Calculated properties

OH-terminated α-cristobalite SiO2(101) with 4.9 single Si-OH groups per nm², band of the O-H stretch of weakly hydrogen-bonded OH bonded to Si (the higher in wavenumber of 2 such; 2 modes per cell) at the reacting site before the step O-H* + SiH3(NiPr2) → O-SiH3* + HNiPr2, cell area 1.6 nm² by DFT (PBEsol) → average interatomic distance in the bonds that stretch 0.979 Å